Computed values

polar orthorhombic (Pca21) ZrO2 with N on 3.12% of the anion sites and compensating vacancies on 1.56% of the O sites, (111) film at +2% biaxial strain, Zr32O61N2 cell, uniform polarization reversal through the tetragonal structure | r2SCAN+rVV10 (remark: this method missed its lab check; probably an upper bound; the tetragonal structure is distorted; real films switch at far lower fields) | forward intrinsic coercive field (maximum-slope estimate from the switching path): 6.7 MV/cm | intrinsic coercive field from the maximum slope of the switching path, backward: 4.4 MV/cm
polar Pca2₁ phase of ZrO2 with 6.25 cat.% La and compensating vacancies on 1.56% of O sites, (111) film at +1% biaxial strain, one quasi-random Zr30La2O63 cell, uniform polarization reversal with oxygen crossing the cation planes, through Pbcm | GGA-PBEsol (remark: the same calculation in r2SCAN+rVV10 missed its lab check; real films switch at far lower fields) | forward intrinsic coercive field (maximum-slope estimate from the switching path): 15.8 MV/cm | intrinsic coercive field from the maximum slope of the switching path, backward: 14.8 MV/cm
polar Pca2₁ phase of HfO2 with 6.25 cat.% Y and compensating vacancies on 1.56% of O sites, (001) film at -2% biaxial strain, one quasi-random Hf30Y2O63 cell, uniform polarization reversal through the tetragonal structure | r²SCAN (remark: the same calculation in r2SCAN+rVV10 missed its lab check; real films switch at far lower fields) | forward intrinsic coercive field (maximum-slope estimate from the switching path): 15.9 MV/cm | intrinsic coercive field from the maximum slope of the switching path, backward: 11.1 MV/cm
polar orthorhombic (Pca21) HfO2 with Nd on 6.25% of the cation sites and compensating vacancies on 1.56% of the O sites, (001) film at -2% biaxial strain, one quasi-random Hf30Nd2O63 cell, uniform polarization reversal with the polar and spacer layers swapping roles | r²SCAN (remark: the same calculation in r2SCAN+rVV10 missed its lab check; real films switch at far lower fields) | forward intrinsic coercive field (maximum-slope estimate from the switching path): 15.6 MV/cm | intrinsic coercive field from the maximum slope of the switching path, backward: 7.3 MV/cm